First-principles data

We ran SevenNet-0 (machine-learned potential) on AgInTeSe (I212121) and found that its highest Γ-point phonon frequency of the simulation cell is 173.3 cm-1 and its excess enthalpy over a mechanical mixture of I-42d AgInTe2 and I-42d AgInSe2 is 6.267 meV atom⁻¹. We ran optB88-vdW on AuLiCuPSe4 (I-4) and found that its highest Γ-point phonon frequency of the simulation cell is 391.9 cm-1. We ran r2SCAN on In2AsP (Cm) and found that its highest Γ-point phonon frequency of the simulation cell is 313.0 cm-1 and its excess enthalpy over a mechanical mixture of P63mc InP and P63mc InAs is 5.665 meV atom⁻¹. When RhBiS (P213) is calculated with HSE06, the highest Γ-point phonon frequency of the simulation cell is 326.7 cm-1. We ran LDA on SiSSe (Cc) and found that its highest Γ-point phonon frequency of the simulation cell is 527.0 cm-1. When MgV2S5O (Cm) is calculated with r2SCAN, the highest Γ-point phonon frequency of the simulation cell is 597.9 cm-1. We ran PET-OMat-S (machine-learned potential) on MgZnO2 (P4/mmm) and found that its highest Γ-point phonon frequency of the simulation cell is 526.9 cm-1. When In2AlGaP2Sb2 (Pm) is calculated with HSE06, the highest Γ-point phonon frequency of the simulation cell is 367.1 cm-1 and the excess enthalpy over a mechanical mixture of Pm InGaPSb and Pm InAlPSb is 0.377 meV atom⁻¹. When Co2Pt (P-3m1) is calculated with EAM (force field), the highest Γ-point phonon frequency of the simulation cell is 276.2 cm-1. We ran r2SCAN on B2 ScRu (Pm-3m) and found that its highest Γ-point phonon frequency of the simulation cell is 262.7 cm-1, its Poisson's ratio (Voigt–Reuss–Hill average) is 0.332, its longitudinal wave speed c_L in a polycrystal is 5.552 km s⁻¹, its transverse sound velocity v_t of the polycrystalline aggregate is 2.784 km s⁻¹ and its Θ_D (elastic) is 366.1 K. We ran r2SCAN on calcium fluorobromide (F-43m) and found that its highest Γ-point phonon frequency of the simulation cell is 241.9 cm-1. We ran rVV10 on HfH2SeS (C2/m) (remark: doubtful: the cell may not be fully relaxed) and found that its highest Γ-point phonon frequency of the simulation cell is 4260 cm-1. We ran LDA on NiPdSi4 (P4/mmm) and found that its highest Γ-point phonon frequency of the simulation cell is 404.2 cm-1. When AgNi5 (Cmmm) is calculated with PET-OMat-S (machine-learned potential), the highest Γ-point phonon frequency of the simulation cell is 281.0 cm-1. When zinc silicon phosphide (P-4m2) is calculated with PET-MAD-S 1.6+D3(BJ) (machine-learned potential), the highest Γ-point phonon frequency of the simulation cell is 495.1 cm-1. When CsNbF3 (Pm-3m) is calculated with PBEsol+D3(BJ)-ATM (remark: doubtful: the cells may be in different spin or electronic states, so their differences needn't come from the stated change), the highest Γ-point phonon frequency of the simulation cell is 457.0 cm-1. We ran r2SCAN on ideal β-cristobalite germanium dioxide and found that its highest Γ-point phonon frequency of the simulation cell is 1117 cm-1. When Hg4TeSe3 (P-43m) is calculated with r2SCAN, the highest Γ-point phonon frequency of the simulation cell is 157.8 cm-1 and the excess enthalpy over a mechanical mixture of F-43m HgTe and F-43m HgSe is 8.636 meV atom⁻¹. We ran MACE-MPA-0 (machine-learned potential) on SbSO (I4/mmm) and found that its highest Γ-point phonon frequency of the simulation cell is 492.5 cm-1. We ran PBEsol on orthorhombic perovskite MgTiO3 (Pnma) and found that its highest Γ-point phonon frequency of the simulation cell is 779.4 cm-1. We ran SevenNet-l3i5 (machine-learned potential) on NbTa2Ru3 (Cmmm) and found that its highest Γ-point phonon frequency of the simulation cell is 179.8 cm-1. We ran PET-OMat-S (machine-learned potential) on LaNiPdAs2 (F222) and found that its highest Γ-point phonon frequency of the simulation cell is 226.5 cm-1 and its excess enthalpy over a mechanical mixture of I4/mmm LaNi2As2 and I4/mmm LaPd2As2 is 37.24 meV atom⁻¹. We ran rVV10 on GaSbSe (Pm) and found that its highest Γ-point phonon frequency of the simulation cell is 247.5 cm-1. We ran PBEsol on Hf3ZrIr4As4 (P-43m) and found that its highest Γ-point phonon frequency of the simulation cell is 240.1 cm-1 and its excess enthalpy over a mechanical mixture of F-43m ZrIrAs and F-43m HfIrAs is -0.388 meV atom⁻¹.